First-principles data

ordered Hf0.25Ti0.75O2 (Pmmm, orthorhombic)
functional: HSEsol
theoretical minimum direct band gap: 3.263 eV

NbTiCrN3 (P-3m1, trigonal), uniaxial [0001] strain of +2.4%
functional: PBEsol
lattice parameter a: 2.985 angstrom
length of lattice vector c: 14.76 angstrom
density: 6.845 g/cm3
nearest-neighbor distance averaged over all atoms: 2.101 angstrom
d_min(N–first shell): 2.057 angstrom
largest N–ligand distance in the first coordination shell: 2.187 angstrom

InSbTe3, two-dimensional crystal, uniaxially strained by -2% along a shortest lattice vector
functional: PBE
remark: doubtful: the cells may differ in a second way, such as a distortion that only some of them made, so their differences needn't come from the stated change
theoretical band-gap energy: 0.42 eV

Mg3P2 (P-3m1)
functional: GW (G0W0 from LDA)
theoretical minimum direct band gap: 2.494 eV
experiment: Mg3P2 (Ia-3): band gap 1.6 eV (approximate value)